Calculated properties

According to DFT (r2SCAN), Rh7Li in Fm-3m has a calculated bandgap of 0.00 eV. At the AM05 level, Mg5RhCu in P4/mmm (on the lattice of Mg5RhAg) shows a calculated bandgap of 0.00 eV.